DFT results

Task: estimate the ωB97X-D3(BJ) result for gaseous NI3⁻ (doublet, anion of: nitrogen triiodide).
Answer: shortest N-I distance (center to ligand) 2.167 Å, longest N-I distance (center to ligand) 2.194 Å, smallest I-N-I angle 111 degrees and largest I-N-I angle 112 degrees